Calculations on AlGa3S2Se4 (space group Cm) with HSE06 hybrid DFT (remark: doubtful: it includes the strain energy of another functional's geometry) yield an energy of mixing from Ga2SSe2 and Al2SSe2 in the I41md structure of 1.279 meV/atom.
With r²SCAN+D4, we obtain for AlGaSSe2 (space group Cc) (remark: doubtful: it includes the strain energy of another functional's geometry) an energy of mixing from Ga2SSe2 and Al2SSe2 in the I41md structure of 2.995 meV/atom.